Simulation summary

| formula | symmetry | case | theory | remark | result |
|---|---|---|---|---|---|
| bare β-Si3N4(0001) | - | surface N atom (bonded to Si, and to W of the adsorbate; 0.1 Å below the adsorbate-free surface's top heavy atom) beside reacted WF6 (split into F4W (on N and Si) and 2 × F (on Si)), coverage 0.67 per nm² | PBEsol ΔSCF on r2SCAN+rVV10 geometries | its lab check passed, but had no case like this; the surface is metastable, as it has a lower form; other products may be lower; less sure, as electrons probably drifted into a level that the hole pulls down | core-level N 1s binding energy (from the vacuum level of the adsorbate-free surface, calibrated to one measured line) 404.52 eV; core-level N 1s binding-energy shift (relative to the substrate's own line) 1.71 eV |
| zinc-blende gallium arsenide | - | gallium vacancy complexed with nitrogen replacing arsenic, charge -2, spin 1/2, about C1 symmetry, nucleus: As with 3 Ga at 2.44 to 2.47 Å, with the most spin | PBEsol on HSE06 geometries | - | quadrupole coupling eQVzz/h of ⁷⁵As 34.0 MHz; net spin on the atom (in its Voronoi cell) 0.217 electrons |
| aqueous Ge-H bond oxidation with AcOOH as the oxidant in the Ge(GeH₃)₂(SiH₃)-H cluster used to model SiGe | - | etchant conc. 1 M, single-step oxidation, 3 added explicit H₂O | ωB97M-V/SMD//B3LYP-D4 | this method missed its lab check; B3LYP-D4 and ωB97M-V disagree, so the saddle may be misplaced; probably too high, as this functional overestimates saddles with a long O-O bond; ωB97M-V's barriers for Ge and SiGe are far above those from measured etch rates | gas-phase electronic part of the Gibbs energy barrier at 25 °C 94.0 kJ/mol; continuum solvation part of the Gibbs energy barrier at 25 °C -21.6 kJ/mol; zero-point part of the Gibbs energy barrier at 25 °C -3.6 kJ/mol; thermal enthalpy part of the Gibbs energy barrier at 25 °C 2.8 kJ/mol; entropic (-TΔS) part of the Gibbs energy barrier at 25 °C 49.4 kJ/mol |
| amorphous Al₂O₃ surface with an OH density of 7.2 nm⁻² | - | reaction CF3C2H4SH → C3H4F3S* + H* (by S-H scission), surface cell area 1.11 nm² | optB88-vdW//r2SCAN+rVV10 | r2SCAN+rVV10 missed its lab check on barriers; a lower path may exist; one patch of a glass that a learned potential made; the slab has a lower form | activation barrier (from the adsorbed state) 0.90 eV; transition-state energy (relative to the separated reactants) -0.16 eV |
| Ir(C₂H₄)(CO)₃ adsorbate on Ir(111) | - | - | optB88-vdW//rev-vdW-DF2 | the same calculation in rev-vdW-DF2 missed its lab check; a ligand is bound by another atom than usual; some starts fell apart, so it may be short-lived | formation energy (against Ir(s), CH4(g), H2O(g) and H2(g)) 4.49 eV |
| reaction MoCp(CO)2(NO)* → MoCp(CO)2* + NO* on Mo(110) | - | - | harmonic transition-state theory on r2SCAN+rVV10//rev-vdW-DF2 | the same calculation in rev-vdW-DF2 missed its lab check on barriers; an earlier saddle may be higher; it probably has a faster way to split | log10 of the forward rate constant in s⁻¹ (200 °C) 7.4; log10 of the forward rate constant in s⁻¹ (300 °C) 8.4; log10 of the forward rate constant in s⁻¹ (400 °C) 9.0; log10 of the backward rate constant in s⁻¹ (300 °C, per site at unit coverages) 3.1; log10 of the reaction probability per collision from the gas (300 °C) 0.0 |
| amorphous indium gallium zinc oxide with an atomic ratio of In:Ga:Zn = 3:1:1 | - | O atom (bonded to 3 In and 1 Ga; 2.86 Å from the defect) at an O vacancy holding one H (charge +1; as H on metal; the missing O was bonded to 2 In and 1 Ga; nearest metals Ga at 1.6 Å, In at 2.2 Å, In at 2.6 Å, In at 3.2 Å and In at 3.6 Å) | r²SCAN | not checked against measurements; a learned potential made the glass; without the cell's charged background, about 0.2 eV higher per unit of positive charge; with the core hole its sign may differ | initial-state O 1s binding-energy shift (relative to its element's mean in the defect-free film) -0.03 eV; initial-state O 1s binding-energy shift (relative to the same atom without the defect) 0.09 eV |
| WRh3 | P63/mmc | - | r²SCAN | not checked against measurements | Fermi surface area summed over both spins 30.0 Å⁻²; mean Fermi velocity 4.27 ×10⁵ m/s; density of states at the Fermi level 0.768 states/(eV atom) |
| otherwise H-covered Si(110) | - | reaction C2H2(g) → C2H2* (addition to dangling bonds; one C atom bonds to each site) at two top atoms that surface each other across a trough (bare Si and bare Si), 1.25 nm² cell | RPBE//r2SCAN+rVV10 | r2SCAN+rVV10 missed its lab check on barriers | transition-state energy (relative to the separated reactants) 0.21 eV; reverse barrier 2.49 eV |
| amorphous In-Zn oxide (In:Zn = 5:1) | - | interstitial H (charge 0; as H on metal; nearest metals Zn at 1.7 Å, In at 2.1 Å, In at 3.0 Å, In at 3.1 Å and In at 3.2 Å) | r²SCAN | not checked against measurements; a learned potential made the glass; the structure isn't a minimum in HSE06; this form is never the stable one in HSE06 | standard deviation of the whole ESR pattern from In, Ga and H hyperfine splittings 23.6 mT; standard deviation of the whole ESR pattern from In, Ga and H hyperfine splittings (without the nucleus that adds most) 12.7 mT; participation ratio of the spin (as a share of a cell of about 170 atoms) 0.031 |
| Sr3Ag2 | R-3 | r2SCAN structure | PBEsol + Boltzmann transport with a constant mean free path | the same calculation in r2SCAN missed its lab check | apparent carrier density from the size of the mean Hall coefficient at 295 K 44.8 ×10²² cm⁻³; Hall mobility at 295 K per nm of mean free path 0.0439 cm²/(V s) |
| bare Cu(111) surface | - | etch step SF6(g) → F (on 2 Cu) + F (on 3 Cu) + SF4 (on 1 Cu), where the SF4 is held only through its F, with no bond from its S to the surface (SF6 breaking its S-F bond), 0.88 nm² supercell | r2SCAN+rVV10 | - | zero-point correction to the adsorption energy before reaction 0 eV; zero-point correction to the reaction energy (from the separated reactants to the product) -0.17 eV |